rhombohedral MgZn<sub>2</sub>In<sub>2</sub>O<sub>6</sub> (No. 160) by r2SCAN => computed minimum direct energy gap 1.571 eV
hexagonal RbBC (No. 194) by HSEsol => computed minimum direct energy gap 1.043 eV
Y2Ag2Se3S (Cm), at 6 GPa by HISS => computed minimum direct energy gap 2.750 eV
monoclinic HfSn<sub>2</sub>Se<sub>6</sub> (No. 12) by SCAN+rVV10 => computed minimum direct energy gap 0.657 eV